Calculated properties

Formula	Case	Method	Remark	Result
4H-silicon carbide	point defect $\mathrm{Cd_{C}}$, 4H crystal, h site of the C sublattice, uncharged defects, spin 2S = 2, n$_{def}$ = 1×10²⁰ cm⁻³	PBEsol (partly with r2SCAN force constants) + T-matrix and Boltzmann transport	the same calculation in r2SCAN missed its lab check; leaves out scattering by the defect's spin or reorientation; from a small supercell, whose images affect the defect strongly	mean phonon-defect scattering rate from the mass change alone (2 THz) 1.4 ns⁻¹; mean phonon-defect scattering rate from the mass change alone (3 THz) 11 ns⁻¹; mean phonon-defect scattering rate from the mass change alone (4 THz) 86 ns⁻¹; mean phonon-defect scattering rate from the mass change alone (6 THz) 240 ns⁻¹; mean phonon-defect scattering rate from the mass change alone (8 THz) 72 ns⁻¹; mean phonon-defect scattering rate from the mass change alone (12 THz) 81 ns⁻¹
B substituting for Si at the coincidence CoSi$_{2}$–w-AlN interface (Si-terminated CoSi$_{2}$(111), N-terminated AlN(000$\bar{1}$))	areal solute density 1/1.10 nm⁻², commensurate 9:13 surface cells, θ = 13.9°, ε(AlN) = 0.7%, 0.7%	PBEsol	the same calculation in r2SCAN missed its lab check; an idealized interface, with no sites tried inside the AlN; the conductor would break within itself first	Rice-Wang change in the work of separation per solute atom (negative if embrittling) (solute on the CoSi2 fracture surface) 0.69 eV